Within HSE06 ΔSCF on r2SCAN geometries, an O atom (neighbours Zn at 1.98 Å (which has 4 O), In at 2.17 Å (5 O), In at 2.21 Å (6 O), In at 2.32 Å (6 O); 2.87 Å from the defect) at interstitial H (charge -1; as H on metal; nearest metals In at 1.8 Å, Zn at 2.2 Å, Zn at 2.5 Å, In at 2.7 Å and In at 3.0 Å) in amorphous In-Zn mixed oxide with a molar In-to-Zn ratio of 2:1 (remark: not checked against measurements; a learned potential made the glass; usually not the lowest form at this charge; includes a lasting rearrangement of the glass; without the cell's charged background, about 0.2 eV higher per unit of positive charge) is found to have an O 1s BE shift vs. mean O BE of the defect-free film of -0.05 eV. An O atom (bonded to 1 Si at 1.68 Å and 2 Al at 1.89 to 1.97 Å; 2.3 Å from the defect's centre; 0.6 Å into the amorphous SiO2 from the interface) at an O vacancy with added H (charge -1; 1.4 Å into the amorphous Al2O3 from the interface) in a stack of bilayer of a-Al2O3 on top of a-SiO2 was studied in PBEsol ΔSCF on HSE06 geometries (remark: atoms' shifts narrowly missed their lab check; one small model of the interface; includes a wider rearrangement of the stack; includes this model's interface dipole), where its O 1s binding energy shift relative to the average inside the defect-free amorphous Al2O3 equals 0.57 eV, its initial-state (IS) core-level shift ΔEIS of O 1s, with the mean binding energy inside the defect-free amorphous Al2O3 taken as zero equals 0.65 eV and its total minus initial-state O 1s BE shift, both measured from the mean line inside the amorphous Al2O3 with the defect absent equals -0.08 eV. Within PBEsol ΔSCF on r2SCAN geometries, the Ge-vacancy pair (Ge_Y–V_O) in cubic Y2O3 (charge +1, on the Y site with 6 O at 2.25 to 2.33 Å, atom: O with 1 Ge at 1.92 Å and 3 Y at 2.34 to 2.41 Å, 1.9 Å from the defect) (remark: such values missed their lab check) is found to have an O 1s core-level binding energy shift from the defect-free crystal of 0.53 eV. Within r2SCAN ΔSCF, the Na-Sc pair (Na_Mg–Sc_Mg) in magnesium oxide (MgO) (charge 0, atom: O with 4 Mg at 2.03 to 2.14 Å, 1 Sc at 2.08 Å and 1 Na at 2.24 Å, 2.1 Å from the defect) (remark: such values missed their lab check) is found to have an O 1s core-level binding energy shift from the defect-free crystal of -0.04 eV, an initial-state O 1s binding-energy shift with respect to the pristine crystal of 0.16 eV and a final-state contribution to the O 1s core-level shift relative to the perfect crystal of -0.20 eV. Within HSE06 ΔSCF, an O atom (bonded to 2 Si at 1.62 to 1.65 Å with an angle of 132°; 3.1 Å from the defect's centre; 1.5 Å into the amorphous SiO2 from the interface) at a Si dangling bond (backed by two Si and one Ge, a centre of the Pb family) (charge 0; spin moment 1 μB; 0.9 Å into the Si0.5Ge0.5 from the interface) in a stack of SiO2 on Si0.5Ge0.5(001) strained to Si (remark: atoms' shifts narrowly missed their lab check; one small model of the interface; the alloy is an ordered stand-in; the mean of any spin-split line) is found to have an O 1s binding energy shift with respect to the same atom without the defect of -0.03 eV. Within HSE06 ΔSCF, an O atom (bonded to 2 Si at 1.58 to 1.69 Å with an angle of 145°; 2.2 Å from the defect's centre; 0.9 Å into the amorphous SiO2 from the interface at the C face (000-1) of 4H-SiC) at interstitial H (charge -1; 0.2 Å into the amorphous SiO2 from the interface at the C face (000-1) of 4H-SiC) in a stack of nitrided SiO2 on the polar faces of 4H-SiC (remark: atoms' shifts narrowly missed their lab check; one small model of the interface; atoms move off their sites) is found to have an O 1s binding energy shift relative to the average inside the defect-free amorphous SiO2 of -1.86 eV. Within r2SCAN ΔSCF on HSE06 geometries, an O atom (bonded to 2 Si at 1.62 to 1.67 Å with an angle of 119°; 3.1 Å from the defect's centre; 0.4 Å into the amorphous SiO2 from the interface) at a Ge dangling bond (backed by two Si and one Ge) (charge 0; spin moment 1 μB; 1.4 Å into the Si0.25Ge0.75 from the interface) in a stack of SiO2 on relaxed Si0.25Ge0.75(001) (remark: atoms' shifts narrowly missed their lab check; one small model of the interface; the alloy is an ordered stand-in; the mean of any spin-split line) is found to have an O 1s binding energy shift relative to the average inside the defect-free amorphous SiO2 of -1.39 eV. Al on Zr's site next to La on Zr's site in HfZrO4 (Pc) (polar orthorhombic phase, Hf and Zr in alternate (001) planes, charge -2, atom: O with 1 Al at 1.85 Å, 1 Hf at 2.03 Å and 1 La at 2.30 Å, 1.8 Å from the defect) was studied in r2SCAN ΔSCF (remark: such values missed their lab check), where its oxygen 1s core-electron binding energy minus its value at the same site in the defect-free lattice equals -0.55 eV, its O 1s core-level binding energy shift relative to the average over O sites in the perfect crystal equals -0.77 eV, its initial-state contribution to the O 1s core-level shift relative to the same site in the perfect crystal equals -0.75 eV and its final-state contribution to the O 1s core-level shift relative to the same site in the perfect crystal equals 0.20 eV. Within r2SCAN ΔSCF on HSE06+D3(BJ) geometries, an O atom (bonded to 3 Hf at 2.12 to 2.29 Å; 0.0 Å from the defect's centre; 2.0 Å into the amorphous HfO2 from the interface) at an O dangling bond (backed by three Hf) (charge 0; spin moment 1 μB; 2.0 Å into the amorphous HfO2 from the interface) in a stack of amorphous HfO2 film on a monolayer of MoS2 (remark: atoms' shifts narrowly missed their lab check; one small model of the interface; the mean of any spin-split line; the carrier is trapped on other atoms nearby) is found to have an O 1s binding energy shift relative to the average inside the defect-free amorphous HfO2 of -0.42 eV. Within HSE06 ΔSCF on r2SCAN geometries, an O atom (of a hydroxyl; neighbours In at 2.17 Å (which has 6 O), In at 2.27 Å (5 O), Zn at 2.34 Å (5 O); H at 0.986 Å; 0.99 Å from the defect) at interstitial H (charge -1; as a hydroxyl; nearest metals Ga at 2.4 Å, In at 2.6 Å, In at 2.7 Å, In at 2.7 Å and In at 3.2 Å) in amorphous In-Ga-Zn oxide (In:Ga:Zn = 10:1:1) (remark: a learned potential made the glass; metals trap two of the electrons, and in HSE06 such forms are almost never as stable as charge +1; includes a lasting rearrangement of the glass; without the cell's charged background, about 0.2 eV higher per unit of positive charge) is found to have an O 1s BE shift vs. mean O BE of the defect-free film of 1.01 eV. Within HSE06 ΔSCF on r2SCAN geometries, an O atom (neighbours Ga at 1.85 Å (which has 4 O), Ga at 1.90 Å (4 O), Zn at 1.92 Å (4 O); 2.28 Å from the defect) at an O vacancy (charge 0; the missing O was bonded to 1 In, 1 Ga and 2 Zn; nearest metals In at 1.5 Å, Zn at 1.8 Å, Ga at 2.0 Å, Zn at 2.5 Å and Ga at 3.6 Å) in amorphous In-Ga-Zn-O (In:Ga:Zn = 1:3:2) (remark: not checked against measurements; a learned potential made the glass) is found to have an O 1s BE shift vs. mean O BE of the defect-free film of 0.12 eV. An O atom (in OH; bonded to H, and to 4 Cu of the surface; one of 2 alike) of reacted H2O2 (split into 2 × OH (on Cu)) on bare Cu(100) (coverage 0.99 per nm²) was studied in RPBE ΔSCF on r2SCAN+rVV10 geometries (remark: not checked against measurements; other products may be lower), where its vacuum-referenced O 1s binding-energy shift ΔEb (adsorbate-free work function φ added) from O attached to H and O in gaseous H2O2 equals -5.09 eV.